Simulation summary

H-free amorphous silicon oxycarbide with 9 at.% C (Si42C10O64 model), reaction Si-O + H2O → Si-OH + H-O of one molecule with one Si-O bond, single reaction site picked for a low TS: breaking bond 1.67 Å, first shell of attacked Si 4 O, first shell of leaving O 2 Si, angle at leaving atom 133° by transition-state theory on r2SCAN+rVV10 (remark: not checked against measurements; the glass is a bond-switching model; other bonds change too; includes the molecule's move from another atom, where it may react more easily; no tunnelling or back reaction) → log10 of the prefactor in s⁻¹ (including the zero-point term, 25 °C) 14.3, log10 of the rate constant in s⁻¹ (once the molecule is beside the bond, 400 °C) 8.2, log10 of the prefactor in s⁻¹ (including the zero-point term, 400 °C) 13.3, log10 of the rate constant in s⁻¹ (once the molecule is beside the bond, 900 °C) 10.0, log10 of the prefactor in s⁻¹ (including the zero-point term, 900 °C) 13.0